We ran DFT-PBEsol on the (11-20) surface of NbSi2C3 in P3m1 (4.7 Å film) and found that its density of states within about 0.2 eV of the Fermi level is 0.236 states/eV per atom.